{"formula": "Cu5PdSn2", "sg": "I4/mmm, No. 139", "xc": "PET-OMAD-S (machine-learned potential)", "E_f [eV atom⁻¹]": -0.09}
{"formula": "MgHf3N4", "sg": "Pm-3m", "xc": "mBEEF", "E_f [eV atom⁻¹]": -1.78}
{"formula": "Sn6Se2TeS3", "sg": "C2", "xc": "GGA-PBEsol", "E_f [eV atom⁻¹]": -0.42}
{"formula": "Mo2VN3", "sg": "Amm2, No. 38", "xc": "HSE06", "E_f [eV atom⁻¹]": -0.61}